First-principles data

Formula	Symmetry	Method	Mean field temperature [K]	Curie Weiss temperature [K]	Magnon bandwidth [meV]
Co3Te8	R-3	DFT-r2SCAN	144	144	345